First-principles data

Task: estimate the LDA result for AlB2-type PuB2 (P6/mmm) (+3% uniaxial strain along [0001], other dimensions held) (remark: not the ground state).
Answer: density of states within about 0.2 eV of the Fermi energy 1.830 states/eV per atom, ⟨vF⟩ 1.422 10⁵ m/s, electron spin polarization in an energy window around EF 70.40 %, largest on-site spin moment 3.628 μ_B, strain energy 11.27 meV/atom and σ (uniaxial, tension positive) 11.03 GPa

Q: What does MS0 give for SrPdIn (P-62m) (remark: doubtful)?
A: The density of states within about 0.2 eV of the Fermi energy is 0.505 states/eV per atom.

Q: What does r2SCAN+SOC give for Lu2O2Cl5 (Cmmm)?
A: The density of states within about 0.2 eV of the Fermi energy is 1.478 states/eV per atom.

Q: What does LDA give for BiVCl6 (R-3) (ε_[0001] = -1%, uniaxial)?
A: The density of states within about 0.2 eV of the Fermi energy is 0.729 states/eV per atom, the electron spin polarization in an energy window around EF is 100 %, the largest on-site spin moment is 1.745 μ_B, the strain energy is 0.298 meV/atom and the σ (uniaxial, tension positive) is -0.458 GPa.

Task: estimate the LDA result for Ti3Co3Al2 (R32).
Answer: density of states within about 0.2 eV of the Fermi energy 0.959 states/eV per atom

Task: estimate the PBEsol+SOC result for NiAgAl4 (P3m1) (remark: doubtful).
Answer: density of states within about 0.2 eV of the Fermi energy 0.326 states/eV per atom

Q: What does HSE06 give for MnBPb (P21/m)?
A: The density of states within about 0.2 eV of the Fermi energy is 0.346 states/eV per atom, the electron spin polarization in an energy window around EF is -16.66 % and the largest on-site spin moment is 4.118 μ_B.

Task: estimate the PBEsol result for La2FeAlS6 (Fm-3m).
Answer: density of states within about 0.2 eV of the Fermi energy 0.532 states/eV per atom and electron spin polarization in an energy window around EF -67.72 %

Task: estimate the LDA (VWN) result for MnIrCoGe (F-43m).
Answer: density of states within about 0.2 eV of the Fermi energy 0.308 states/eV per atom, ⟨vF⟩ 5.044 10⁵ m/s, electron spin polarization in an energy window around EF 78.28 % and largest on-site spin moment 3.238 μ_B

Task: estimate the PBEsol result for Ba2Ag4InSi3 (P-4m2).
Answer: density of states within about 0.2 eV of the Fermi energy 0.482 states/eV per atom, Hill shear modulus 33.09 GPa, polycrystalline Young's modulus (Hill) 85.79 GPa, elastic stiffness c11 116.7 GPa, elastic stiffness c12 33.65 GPa and elastic stiffness c13 56.64 GPa

Q: What does MS-PBEl give for TiAuAl (P63/mmc) (-1.5% biaxial strain in the (10-10) plane)?
A: The density of states within about 0.2 eV of the Fermi energy is 0.835 states/eV per atom, the strain energy is 5.582 meV/atom and the average in-plane normal stress (+ tensile, − compressive) is -3.773 GPa.

Q: What does rSCAN give for TlIrCrO6 (P312) (remark: doubtful)?
A: The density of states within about 0.2 eV of the Fermi energy is 0.317 states/eV per atom and the largest on-site spin moment is 2.339 μ_B.